PBEsol predicts that the band of the rock of CH3 bonded to Si (the highest in wavenumber of 3 such; 3 modes per cell) at the reacting site after the step O-H* + SiMe3(NMe2) → O-SiMe3* + HNMe2 on Si(100)-(2×1) surface made up of H–Si–Si–OH dimers with all OH groups on one side of the row (lateral cell size 1.2 nm²) (remark: not checked against measurements; the product may have lower forms; rough, from few k-points) has an infrared band strength per cell, summed over the two in-plane axes of 320 km/mol. rev-vdW-DF2 gives the band of the O-H stretch of OH bonded to Hf (the 2nd highest in wavenumber of 3 such; one mode per cell) at the reacting site before the step Hf-O-H* + SiCl4 → Hf-O-SiCl3* + HCl (earlier: HfCl4 binds at O-H and loses Cl as HCl, then H2O replaces the grafted group's Cl with OH, releasing HCl (three times)) on (101)-oriented alpha-cristobalite SiO$_{2}$ with 4.9 Q3 Si-OH surface sites per nm² (lateral cell size 1.6 nm²) (remark: not checked against measurements) an out-of-plane IR intensity per cell of 0.6 km/mol.